hexagonal tantalum nitride (P-6m2, hexagonal), dissolved Mn, element-rich limits at μi = μi(pure element) or where a vacancy formation energy reaches zero, other compounds neglected
functional: PBEsol on r²SCAN geometries
remark: the same calculation in r2SCAN missed its lab check
activation energy for N-vacancy-mediated diffusion at equilibrium under Ta-rich conditions, referenced to the most stable site: 8.28 eV
equilibrium activation energy Q for diffusion via N vacancies in the N-rich limit, measured from its lowest-energy site: 16.28 eV